Relaxed structures from a DFT study of an O vacancy holding one H in amorphous In-W oxide (In:W = 5:1)

They can include metastable forms and reference structures, such as a clean host or a free molecule. Learned potentials proposed many of the starting structures, and made any amorphous part.

A periodic cell (HIn50O104W10, charge +1), relaxed in r2SCAN:
165
Lattice="13.1291 0 0 0 13.1291 0 0 0 13.1291" pbc="T T T"
O 10.645 6.684 0.044
In 3.707 5.771 0.068
O 7.891 5.79 0.076
In 9.344 8.317 0.379
In 3.596 9.578 0.402
O 0.278 12.211 0.436
O 3.216 1.308 0.844
In 9.293 11.625 0.884
O 12.851 5.395 1.009
O 5.276 5.001 1.178
O 1.179 3.027 1.328
W 12.575 3.656 1.283
O 5.546 9.316 1.252
O 6.162 1.803 1.438
In 12.252 7.409 1.428
O 3.178 11.333 1.398
In 9.79 1.72 1.472
O 10.617 3.806 1.538
O 8.12 0.138 1.641
O 8.028 7.828 1.902
In 7.049 5.981 1.968
O 11.923 1.665 2.07
O 10.775 8.639 2.113
O 8.027 10.363 2.097
O 2.561 5.908 2.245
O 2.662 8.651 2.235
O 10.725 11.836 2.41
In 12.589 12.79 2.449
In 5.601 3.417 2.514
W 6.741 9.154 2.506
In 2.404 1.84 2.702
O 5.412 12.528 2.653
W 6.753 0.416 2.868
O 1.441 0.063 3.077
O 7.46 4.274 3.061
In 2.159 11.216 3.115
O 6.025 7.401 3.198
O 0.314 7.589 3.178
O 12.626 3.941 3.304
W 2.154 7.293 3.262
In 11.13 10.077 3.522
O 0.022 10.942 3.505
O 9.446 1.851 3.553
H 3.801 4.855 3.57
O 6.301 1.884 3.962
O 4.589 4.461 3.975
O 6.049 9.991 3.961
In 11.401 2.528 4.191
O 7.614 12.654 4.295
In 1.258 3.864 4.417
O 3.411 7.258 4.603
In 8.082 3.111 4.711
O 8.285 8.674 4.738
O 2.343 9.889 4.701
O 11.629 0.541 4.832
O 1.211 6.065 4.947
O 10.425 6.889 5.023
O 9.735 11.026 4.974
In 5.504 7.091 5.119
In 9.582 0.087 5.17
In 7.566 10.719 5.163
O 12.034 9.137 5.366
O 10.1 3.845 5.471
O 7.691 6.125 5.456
In 12.543 7.097 5.602
In 0.554 10.462 5.582
O 0.036 2.624 5.822
In 4.613 3.435 5.849
W 8.958 7.472 5.862
O 2.629 3.879 6.046
O 1.802 12.635 5.999
O 4.257 1.339 6.089
O 8.643 1.658 6.117
In 13.11 0.528 6.355
O 6.568 3.421 6.362
O 5.343 8.735 6.39
In 3.511 9.669 6.418
O 4.171 11.664 6.377
O 12.174 5.199 6.521
O 4.881 5.632 6.478
In 2.728 5.991 6.563
O 12.455 11.622 6.716
In 10.618 10.56 6.828
W 3.353 0.058 6.923
W 10.59 4.567 7.091
O 9.708 8.664 7.103
O 7.446 10.52 7.165
In 6.921 5.372 7.345
O 2.749 7.902 7.274
O 9.679 12.543 7.341
In 1.065 3.35 7.542
O 1.523 10.087 7.532
O 9.963 6.196 7.561
O 7.648 7.409 7.564
O 1.98 1.405 7.709
O 0.095 7.726 7.722
In 7.5 2.026 7.781
O 8.58 4.091 7.831
O 1.495 5.254 8.07
In 6.372 9.038 8.154
O 6.75 0.22 8.363
O 12.565 0.505 8.431
O 11.183 3.464 8.374
W 1.437 8.467 8.628
In 8.042 11.785 8.685
O 3.86 12.963 8.656
O 11.106 10.433 8.8
In 10.54 0.672 8.858
In 12.946 11.316 8.886
O 5.883 5.156 9.094
In 9.242 7.806 9.095
O 5.607 2.459 9.257
O 3.404 9.421 9.271
O 8.906 1.983 9.485
In 1.24 1.017 9.659
O 0.706 3.059 9.67
O 3.398 4.041 9.707
O 1.477 12.125 9.701
O 8.298 9.729 9.842
O 6.182 11.079 9.816
In 8.671 4.106 9.935
O 2.172 7.206 9.853
O 0.56 9.408 9.943
O 6.036 8.201 10.008
In 5.562 0.25 10.086
O 8.417 6.189 10.068
W 5.107 3.927 10.186
In 1.639 5.142 10.175
In 3.276 11.215 10.228
O 9.423 12.407 10.187
O 10.621 8.303 10.539
In 11.991 3.451 10.623
O 12.79 5.447 10.668
In 4.048 7.905 10.676
In 10.279 10.455 10.729
O 11.28 1.421 10.761
O 12.144 11.55 11.11
O 6.923 4.002 11.18
O 10.258 4.39 11.175
W 6.764 9.941 11.284
O 4.881 5.9 11.354
In 6.919 6.444 11.414
O 3.994 12.786 11.366
O 6.969 0.811 11.51
In 9.055 0.993 11.451
In 11.894 7.046 11.46
O 1.309 1.087 11.794
O 5.009 9.811 11.812
O 4.616 3.042 11.879
O 7.56 8.425 12.134
O 2.294 10.631 12.107
In 12.289 0.288 12.23
O 2.225 4.683 12.22
In 0.265 10.269 12.154
O 7.5 11.123 12.331
In 2.498 2.688 12.601
In 6.555 2.462 12.655
O 12.326 2.989 12.739
O 3.345 7.733 12.665
O 12.953 8.351 12.788
O 10.048 10.132 12.789
O 8.711 2.611 12.978
In 2.528 12.678 13.015
O 10.267 0.213 13.075
In 9.61 4.693 13.089

A periodic cell (HIn50O104W10, charge +1), relaxed in HSE06:
165
Lattice="13.1291 0 0 0 13.1291 0 0 0 13.1291" pbc="T T T"
In 3.769 5.778 0.036
O 7.918 5.749 0.116
In 9.344 8.329 0.367
In 3.6 9.571 0.417
O 0.306 12.222 0.424
O 3.202 1.301 0.92
In 9.301 11.627 0.852
O 12.802 5.352 0.99
O 1.167 3.031 1.314
W 12.573 3.632 1.303
O 5.283 5.095 1.267
In 12.234 7.409 1.29
O 5.525 9.341 1.3
In 9.812 1.715 1.434
O 6.25 1.853 1.401
O 3.149 11.28 1.449
O 8.16 0.144 1.602
O 10.601 3.796 1.55
O 8.003 7.869 1.871
O 2.548 5.932 2.04
In 7.074 6.022 2.002
O 11.925 1.627 2.083
O 10.771 8.598 2.08
O 8.016 10.386 2.097
O 2.483 8.657 2.324
O 10.739 11.791 2.37
In 12.596 12.714 2.407
In 5.639 3.435 2.477
W 6.74 9.188 2.522
O 5.464 12.561 2.565
In 2.27 1.74 2.726
W 6.794 0.435 2.815
O 0.214 7.39 3.076
O 1.402 13.059 3.121
O 7.388 4.354 3.165
W 2.111 7.151 3.193
O 6.069 7.449 3.248
In 2.134 11.08 3.161
O 12.616 3.92 3.319
O 9.398 1.87 3.506
In 11.092 10.044 3.488
O 13.122 10.827 3.483
H 4.017 4.93 3.711
O 6.321 1.875 3.908
O 4.237 4.002 3.856
O 6.058 10.006 3.986
In 11.334 2.537 4.133
O 7.629 12.662 4.247
In 1.29 3.667 4.443
O 3.43 7.095 4.445
In 8.044 3.095 4.709
O 8.261 8.728 4.746
O 11.559 0.599 4.835
O 1.237 5.994 4.806
O 10.25 6.832 4.873
O 2.356 9.97 4.88
In 12.395 6.898 4.999
O 9.738 11.041 4.967
In 9.553 0.102 5.164
In 5.455 7.262 5.157
O 12.01 8.935 5.232
In 7.567 10.769 5.161
O 10.082 3.814 5.464
O 7.601 6.22 5.465
In 0.451 10.247 5.566
W 8.913 7.503 5.844
O 0.058 2.597 5.929
In 4.602 3.439 5.868
O 8.587 1.645 6.09
O 2.618 3.883 6.087
O 4.318 1.354 6.151
O 1.822 12.82 6.186
In 13.04 0.49 6.296
O 6.555 3.445 6.369
O 12.12 5.307 6.354
O 4.837 5.656 6.358
In 2.667 5.982 6.53
O 5.161 8.761 6.512
O 4.111 11.702 6.547
O 12.422 11.576 6.575
In 3.365 9.764 6.739
In 10.562 10.615 6.851
W 10.593 4.646 7.016
W 3.383 0.15 7.051
O 9.7 8.7 7.059
O 2.443 7.892 7.216
O 7.425 10.568 7.158
In 6.892 5.402 7.315
O 9.669 12.565 7.34
O 9.888 6.246 7.444
In 1.118 3.326 7.603
O 7.611 7.474 7.552
O 1.254 9.995 7.606
In 7.533 2.056 7.79
O 8.569 4.127 7.805
O 2.211 1.541 7.934
O 1.524 5.242 8.107
In 6.341 9.105 8.153
O 11.216 3.67 8.348
O 6.79 0.273 8.415
O 12.61 0.469 8.38
O 13.053 7.54 8.377
In 8.033 11.815 8.698
W 1.357 8.368 8.775
O 11.161 10.514 8.786
In 13.031 11.295 8.815
O 3.927 12.973 8.777
In 10.598 0.612 8.873
O 5.842 5.169 9.044
In 9.209 7.846 9.058
O 3.505 9.498 9.156
O 5.635 2.492 9.301
O 9.003 2.003 9.448
In 1.25 1.027 9.71
O 0.688 3.061 9.712
O 1.502 12.143 9.695
O 3.43 4.043 9.771
O 8.33 9.758 9.84
O 6.223 11.089 9.83
In 8.729 4.135 9.886
O 2.288 7.191 9.929
O 8.445 6.212 10.041
O 6.077 8.234 9.993
In 5.583 0.264 10.129
O 0.696 9.464 10.083
W 5.141 3.963 10.195
In 1.664 5.133 10.21
In 3.295 11.243 10.233
O 9.447 12.413 10.177
O 10.637 8.336 10.447
O 11.353 1.411 10.734
In 12.018 3.465 10.678
In 4.123 7.952 10.675
In 10.327 10.47 10.711
O 12.851 5.436 10.798
O 6.985 4.034 11.135
O 12.166 11.555 11.126
O 10.277 4.395 11.162
W 6.795 9.935 11.272
In 9.108 1.017 11.416
O 4.966 5.921 11.359
In 6.997 6.428 11.441
In 11.899 7.089 11.35
O 4.056 12.745 11.443
O 7.03 0.827 11.491
O 1.377 1.094 11.824
O 5.051 9.789 11.811
O 4.689 3.082 11.919
O 7.593 8.414 12.113
In 0.319 10.292 12.13
O 2.345 10.647 12.125
In 12.313 0.281 12.229
O 2.299 4.658 12.238
O 7.499 11.103 12.336
In 6.629 2.481 12.61
In 2.564 2.677 12.635
O 3.417 7.748 12.664
O 12.945 8.373 12.718
O 12.274 2.933 12.782
O 10.031 10.133 12.762
O 8.765 2.613 12.934
O 10.29 0.213 13.047
In 9.655 4.697 13.078
O 10.639 6.714 13.076
In 2.591 12.664 13.055
